Calculated properties

Q: What does DFT (r2SCAN) give for Nb$_{3}$Ti$_{3}$B$_{4}$ (Amm2, No. 38)?
A: The C11 is 358 GPa, the C12 is 135 GPa, the C13 is 130 GPa, the C22 is 410 GPa, the C23 is 126 GPa and the C33 is 380 GPa.

Task: estimate the DFT (r2SCAN) result for Cs2AgAl3F12 (R-3m).
Answer: ⟨q$_{Bader}$⟩(Cs) 0.95 e, ⟨q$_{Bader}$⟩(Ag) 0.80 e, ⟨q$_{Bader}$⟩(Al) 2.64 e and ⟨q$_{Bader}$⟩(F) -0.89 e

Q: What does r²SCAN+U give for Sr2Fe(BO3)2 (C2/m)?
A: The D$_{calc}$ is 4.53 g/cm3.

Task: estimate the DFT (r2SCAN) result for PdNiMg$_{4}$ (P4/mmm, No. 123).
Answer: ⟨q$_{Bader}$⟩(Mg) 1.41 e, ⟨q$_{Bader}$⟩(Ni) -2.91 e and ⟨q$_{Bader}$⟩(Pd) -2.73 e